Compound; Theory; Remark; Standard deviation over sites of the Fermi level, counted upwards from the conduction band minimum, at which the ion takes two electrons and parts into a neutral O vacancy and a distant ion (charge +1) [eV]
Cl dopant at the O site of amorphous Ga-Zn-O with cation ratio Ga:Zn = 1:1; DD-PBE0; "a learned potential made the glass; not checked against measurements"; 0.39
F_O in amorphous In-Ga-Zn-O (In:Ga:Zn = 1:3:6); r2SCAN; "a learned potential made the glass; not checked against measurements; some of the neutral vacancies are shallow in r2SCAN, and may ionise in a larger cell"; 0.23
Cl dopant at the O site of amorphous Ga-Zn-O with cation ratio Ga:Zn = 1:2; DD-PBE0; "a learned potential made the glass; not checked against measurements"; 0.21